Calculated properties

1. an extra Cr atom in hydrogenated amorphous silicon carbonitride (SiCN:H) with 39% H, charge +3, mean over cells' lowest sites: DFT-r2SCAN (remark: this method missed its lab check; the glass is a bond-switching model) shortest Cr–X distance (X = any atom) 1.83 Å